When Ag2GeSSe2 (Cmc21) is calculated with PET-OMat-S (machine-learned potential), the lowest Γ-point phonon frequency excluding acoustic modes (imaginary reported as negative) is 21.21 cm^-1.
When Ag1 Ba1 F6 (C2/m, No. 12) is calculated with r2SCAN+D3(BJ), the computed bandgap energy is 0.00 eV.
When Ga_Ir⁰ in Ga4 Ir1 Zn1 (I4/mcm, No. 140) (pure-element reservoirs, 24-atom supercell) is calculated with LDA (remark: doubtful: it includes the strain energy of another functional's geometry), the formation energy E_f is 1.41 eV.
We ran r²SCAN on Hf_Zr (site 1 of 2) in N2 Zr3 (C2/m, No. 12) (1/21 substitution) and found that its ΔE_sub is 0.17 eV.